Computed values

Compound & Space group & Case & Method & Remark & Result \\
\hline
Bi10Se3 & R-3m & - & r2SCAN+rVV10 & - & volume 32.8 Å³/atom \\
ordered Cd$_{0.5}$Zn$_{0.5}$Se & No. 156 & F substituting for Se, 1b site at fractional coordinates 1/3, 2/3, 0.85, optimal growth conditions for forming this defect & r2SCAN+rVV10 with HSE06 band edges & - & formation energy with Fermi level at valence band top (charge +1) -0.24 eV; formation energy with Fermi level at valence band top (charge 0) 1.16 eV; formation energy with Fermi level at valence band top (charge -1) 2.23 eV \\
orthorhombic Fe$_3$B & - & neutral vacant Fe site, Wyckoff 8d, x = 0.18, y = 0.06, z = 0.65, iron-rich growth & DFT-r2SCAN & - & formation energy 1.92 eV \\
beta-Si$_3$N$_4$ & - & H interstitial, growth conditions most conducive to defect formation & r2SCAN with HSE06 band edges & - & formation energy with Fermi level in mid gap 2.21 eV \\
Ca$_3$MgIn(001) slab & No. 63 & Ca$_3$MgIn termination above Ca$_3$MgIn & DFT-r2SCAN & - & surface energy 0.62 J/m2 \\
Sr3Zn2In4 & C2/m & (100) surface, ending in In over Sr & DFT-r2SCAN & - & work function 3.38 eV \\
ordered Cd$_{0.25}$Zn$_{0.75}$S(210) slab & No. 215 & Cd (out of CdZn) termination above S, a half layer of Zn and S and, on the other side, a half layer of Zn termination above S, Zn (out of CdZn) and S & DFT-r2SCAN & - & mean surface energy 0.65 J/m²; mean tensile surface stress averaged over directions 0.0 N/m \\
Cs$_2$Li$_2$GeO$_4$(101) slab & No. 2 & Li termination above 2 Cs, from the bulk band edges & DFT-HSE06 & - & ionization energy 4.48 eV \\
Cu2HgSnTe3S(11-1) slab & Cm & terminated by half a plane of Hg, with S beneath and, on the other side, terminated by half a plane of Hg, with Te beneath & r2SCAN+rVV10 & - & mean surface energy 0.49 J/m²; mean tensile surface stress averaged over directions -0.2 N/m \\
C$_{12}$H$_6$KN$_4$O$_2$S(001) slab & No. 11 & H termination above H and C & r2SCAN+rVV10 & - & surface energy 0.16 J/m2 \\
Sr$_5$As$_3$H(10-11) slab & No. 193 & a half layer of Sr$_2$H termination above As, from the bulk band edges & r2SCAN+rVV10 & - & ionization energy 2.94 eV \\
As$_2$SeS$_2$ & No. 14 & N substituting for Se, growth conditions most conducive to defect formation & r2SCAN+rVV10 with HSE06 band edges & - & formation energy with Fermi level at valence band top (charge +1) 3.00 eV; formation energy with Fermi level at valence band top (charge 0) 3.22 eV; formation energy with Fermi level at valence band top (charge -1) 3.83 eV \\
zinc-blende BeS & F-43m & - & DFT-r2SCAN & - & calculated least direct gap 6.21 eV \\
Cr$_2$SiO$_4$(010) slab & No. 70 & CrO$_2$ termination above Si, from the bulk band edges & DFT-HSE06 & - & electron affinity 2.79 eV \\
Cu$_2$HgSiTe$_2$Se$_2$(010) slab & No. 42 & a half layer of Cu termination above Te, from the bulk band edges & DFT-HSE06 & - & ionization energy 5.69 eV \\
WMo2O8 & P-3m1 & - & r2SCAN+rVV10 & - & states at Fermi level with spin-orbit coupling 0.24 per eV per atom \\
fergusonite YNbO4 & C2/c & (11-1) surface, ending in O over Y & DFT-r2SCAN & - & calculated gap at face 4.14 eV \\
In$_6$Bi(10-10) slab & No. 148 & In termination above In and In & DFT-r2SCAN & - & work function 3.94 eV \\
La$_2$CuAl$_7$(112) slab & No. 99 & a half layer of Al termination above CuAl & DFT-r2SCAN & - & work function 3.98 eV \\
Na$_5$Pr$_4$Si$_4$O$_{16}$F & No. 82 & Zr substituting for Pr & r2SCAN with HSE06 band edges & further charges may be stable & zero phonon line (hole capture at charge 0) 5.31 eV; relaxation energy (hole capture at charge 0) 1.30 eV; mean phonon energy (hole capture at charge 0) 66 meV; lower bound on the Huang Rhys factor (hole capture at charge 0) 19.5; classical barrier to nonradiative capture (hole capture at charge 0) 3.11 eV; emission peak if radiative (hole capture at charge 0) 4.01 eV \\
MnAl(001) slab & No. 51 & Al termination above 2 Mn & DFT-r2SCAN & - & tensile surface stress averaged over directions 1.0 N/m \\
orthorhombic Zr$_2$WO$_4$(PO$_4$)$_2$ & - & Co substituting for Zr & r2SCAN with HSE06 band edges & further charges may be stable & emission width at 300 K (hole capture at charge -2) 0.69 eV \\
Lu0.5In1.5Si2O7 & C2/m & random alloy & DFT-r2SCAN & - & volume 12.1 Å³/atom \\
Mg4P6N12Se & I-43m & (100) surface, ending in half a plane of P over 2 Mg, from the bulk band edges & DFT-r2SCAN & - & electron affinity 0.79 eV \\